First-principles data

[DFT-r2SCAN] FeLaCN in P4/nmm, #129, at 15 GPa: volume = 11 Å³ per atom
[PET-OMat-S (machine-learned potential)] Cu2EuSi2 in I4/mmm, #139, at 8 GPa: volume = 15 Å³ per atom
[DFT-PBEsol] FeRu2LaO6 in R3, #146 (remark: doubtful): volume = 11 Å³ per atom
[rVV10] beta-InSe in P63/mmc, +2% uniaxial strain along [0001]: volume = 31 Å³ per atom